[rMS-RPBEl] Mn2 Na3 O6 Sb1 (No. 12): net moment = 0.00 μB/atom
[rMS-RPBEl] Fe-Pt-Ni compound Fe2Pt3Ni2 (No. 8), (010) biaxial strain, ε∥ = -3%, ε⊥ = 0: net moment = 1.16 μB/atom
[r2SCAN meta-GGA] magnesium manganese oxide MgMnO3 (No. 63), cell parameters taken from MgVO3: net moment = 0.60 μB/atom
[HSE12s] VCo2Pb (Fm-3m): net moment = 1.66 μB/atom
[mBEEF] calcium ruthenium oxide CaRuO4 (No. 141), (001) plane strained biaxially by -3%: net moment = 0.00 μB/atom
[DFT (PBEsol)] RbMnC3N3 (Fm-3m), on the lattice of CsMnC3N3: net moment = 0.12 μB/atom
[DFT (PBEsol)] TiWRuCo3 (R3m) (remark: doubtful): net moment = 0.04 μB/atom
[PBEsol+SOC] ZrTaNi2Si4 (P4mm): net moment = 0.05 μB/atom
[r2SCAN meta-GGA] Ta-Co compound TaCo (No. 123) (remark: not the ground state): net moment = 0.92 μB/atom
[revTPSS] scandium manganese silver carbide Sc2MnAgC (No. 123): net moment = 0.00 μB/atom
[r2SCAN meta-GGA] calcium cobalt copper boride CaCo3CuB (No. 191), (0001) plane strained biaxially by -0.75%: net moment = 0.46 μB/atom
[DFT (PBEsol)] Mg-Ti-Co compound MgTi3Co4 (No. 166): net moment = 0.22 μB/atom